First-principles data

Compound, Functional, Remark, Result, measured
cubic InP(100)/chalcopyrite MgGeAs2(001) heterojunction, hybrid DFT (HSE06), not checked against measurements, VBO (InP relative to MgGeAs2) -0.20 eV; CBO (InP relative to MgGeAs2) -0.33 eV, -
orthorhombic ZnAs(010)/tetragonal InGaSb2(100) [zincblende (110)] heterojunction, r²SCAN+rVV10 with HSE06 band edges, -, VBO (ZnAs relative to InGaSb2) -0.34 eV; CBO (ZnAs relative to InGaSb2) 0.49 eV, -
"tetragonal Ga2AsP(001) [zincblende (100)]/tetragonal ZnGeAs2(100) heterojunction, lattice match 3", r²SCAN+rVV10 with HSE06 band edges, not checked against measurements, VBO (Ga2AsP relative to ZnGeAs2) -0.31 eV; CBO (Ga2AsP relative to ZnGeAs2) 0.43 eV, -
rhombohedral Sb2TeSe2(0001)/cuprite Cu2O(111) heterojunction, r²SCAN+rVV10 with HSE06 band edges, this method missed its lab check, VBO (Sb2TeSe2 relative to Cu2O) 0.30 eV, -
tetragonal Pb2ZrTiO6(110) [perovskite (100)]/tetragonal InGaP2(001) [zincblende (100)] heterojunction, r²SCAN+rVV10 with HSE06 band edges, -, VBO (Pb2ZrTiO6 relative to InGaP2) -1.84 eV; CBO (Pb2ZrTiO6 relative to InGaP2) -0.51 eV, -
Pnma Ca2Ge(100) on I4/mmm Ca4Bi2O(001), r²SCAN+rVV10 with HSE06 band edges, this method missed its lab check, VBO (Ca2Ge relative to Ca4Bi2O) -0.60 eV, -
tetragonal PbTiO3(100)/rhombohedral BiI3(01-12) heterojunction, r²SCAN+rVV10 with HSE06 band edges, this method missed its lab check, VBO (PbTiO3 relative to BiI3) 0.09 eV; CBO (PbTiO3 relative to BiI3) 1.13 eV, -
rhombohedral BaTiO3(11-20)/tetragonal ZnCN2(110) heterojunction, r²SCAN+rVV10 with HSE06 band edges, -, VBO (BaTiO3 relative to ZnCN2) -1.28 eV; CBO (BaTiO3 relative to ZnCN2) -2.54 eV, -
"chalcopyrite-type ZnSnSb2(100)/chalcopyrite CuInTe2(001) heterojunction, lattice match 2", r²SCAN+rVV10 with dielectric-dependent hybrid r²SCAN band edges, not checked against measurements, VBO (ZnSnSb2 relative to CuInTe2) 0.07 eV; CBO (ZnSnSb2 relative to CuInTe2) -0.39 eV, -
"cubic InSb(100)/chalcopyrite-type ZnSnSb2(100) heterojunction, lattice match 3", r²SCAN+rVV10 with dielectric-dependent hybrid r²SCAN band edges, not checked against measurements, VBO (InSb relative to ZnSnSb2) -0.08 eV; CBO (InSb relative to ZnSnSb2) -0.34 eV, -
ε-GaSe(0001)/cubic BP(111)B heterojunction, r²SCAN+rVV10 with HSE06 band edges, -, VBO (GaSe relative to BP) -0.08 eV; CBO (GaSe relative to BP) -0.25 eV, -
trigonal BaMg2Bi2(10-11)/orthorhombic RuGa2(111) heterojunction, r²SCAN+rVV10 with HSE06 band edges, this method missed its lab check, VBO (BaMg2Bi2 relative to RuGa2) -0.23 eV, -
hexagonal KSnAs(10-10)/trigonal BaMg2Bi2(0001) heterojunction, r²SCAN+rVV10 with HSE06 band edges, this method missed its lab check, VBO (KSnAs relative to BaMg2Bi2) -0.06 eV, -
half-Heusler NbFeSb(110)/orthorhombic ZnSb(010) heterojunction, r²SCAN+rVV10 with HSE06 band edges, this method missed its lab check, VBO (NbFeSb relative to ZnSb) -0.40 eV; CBO (NbFeSb relative to ZnSb) 0.28 eV, -
orthorhombic ZnAs(010)/α-CaF2(110) heterojunction, r²SCAN+rVV10 with HSE06 band edges, -, VBO (ZnAs relative to CaF2) 5.43 eV; CBO (ZnAs relative to CaF2) -3.16 eV, -
"tetragonal ZnSnAs2(100)/cubic CuI(100) heterojunction, lattice match 2", r²SCAN+rVV10 with HSE06 band edges, not checked against measurements, VBO (ZnSnAs2 relative to CuI) 0.06 eV, -
rhombohedral GeTe(11-20)/monoclinic Cu2SiS3(010) heterojunction, r²SCAN+rVV10 with HSE06 band edges, this method missed its lab check, VBO (GeTe relative to Cu2SiS3) 0.61 eV, -
cubic InSb(110)/tetragonal Bi2OS2(001) heterojunction, r²SCAN+rVV10 with HSE06 band edges, -, VBO (InSb relative to Bi2OS2) 0.72 eV; CBO (InSb relative to Bi2OS2) 0.12 eV, -
I41/a BaAu2O4(100) on Pmn21 Cu3PSe4(110), r²SCAN+rVV10 with HSE06 band edges, -, VBO (BaAu2O4 relative to Cu3PSe4) -1.69 eV; CBO (BaAu2O4 relative to Cu3PSe4) 0.24 eV, -
cubic Ca3BiN(110)/layered LiNbO2(0001) heterojunction, r²SCAN+rVV10 with HSE06 band edges, this method missed its lab check, VBO (Ca3BiN relative to LiNbO2) 1.01 eV, -
palmierite-type Ba3P2O8(0001)/cubic InSb(111)A heterojunction, r²SCAN+rVV10 with HSE06 band edges, -, VBO (Ba3P2O8 relative to InSb) -2.61 eV; CBO (Ba3P2O8 relative to InSb) 4.38 eV, -
"cubic InAs(100)/B3 AlSb(100) heterojunction, lattice match 2", r²SCAN+rVV10 with HSE06 band edges, -, VBO (InAs relative to AlSb) -0.11 eV, "the interface of AlSb with InAs: valence band offset 0.18 eV (AlSb's edge is the higher, (001) face)"
P3121 BiPO4(10-10) on F-43m AlAs(110), r²SCAN+rVV10 with HSE06 band edges, -, VBO (BiPO4 relative to AlAs) -3.10 eV; CBO (BiPO4 relative to AlAs) -0.17 eV, -
pyrite-type PtAs2(110)/cubic antiperovskite Ca3PN(110) heterojunction, r²SCAN+rVV10 with HSE06 band edges, -, VBO (PtAs2 relative to Ca3PN) -0.22 eV; CBO (PtAs2 relative to Ca3PN) -1.20 eV, -
rhombohedral Bi2Te3(0001)/high-temperature hexagonal BaAl2O4(0001) heterojunction, r²SCAN+rVV10 with HSE06 band edges, -, VBO (Bi2Te3 relative to BaAl2O4) 1.46 eV; CBO (Bi2Te3 relative to BaAl2O4) -4.10 eV, -
cubic ZnTe(110)/monoclinic BiSe2(100) heterojunction, r²SCAN+rVV10 with HSE06 band edges, -, VBO (ZnTe relative to BiSe2) -0.27 eV; CBO (ZnTe relative to BiSe2) 1.06 eV, -
Cmc21 K2Se3(110) on R-3m Bi2Te3(0001), r²SCAN+rVV10 with HSE06 band edges, -, VBO (K2Se3 relative to Bi2Te3) 0.14 eV; CBO (K2Se3 relative to Bi2Te3) 1.54 eV, -
"F-43m GaP(100) on F-43m CuCl(100), fit 2", r²SCAN+rVV10 with dielectric-dependent hybrid r²SCAN band edges, not checked against measurements, VBO (GaP relative to CuCl) 0.09 eV, -
rhombohedral GeTe(11-20)/orthorhombic MgTe2O5(001) heterojunction, r²SCAN+rVV10 with HSE06 band edges, this method missed its lab check, VBO (GeTe relative to MgTe2O5) 0.65 eV, -
pyrite-type PtAs2(110)/cubic perovskite RbGeI3(110) heterojunction, r²SCAN+rVV10 with HSE06 band edges, -, VBO (PtAs2 relative to RbGeI3) -1.21 eV, -
tetragonal Bi2OS2(001)/cubic CdF2(110) heterojunction, r²SCAN+rVV10 with HSE06 band edges, -, VBO (Bi2OS2 relative to CdF2) 3.41 eV; CBO (Bi2OS2 relative to CdF2) -1.15 eV, -
cubic ZnGa2O4(100)/tetragonal TmOI(001) heterojunction, r²SCAN+rVV10 with HSE06 band edges, 4f levels left out; this method missed its lab check, VBO (ZnGa2O4 relative to TmOI) -0.41 eV; CBO (ZnGa2O4 relative to TmOI) 0.00 eV, -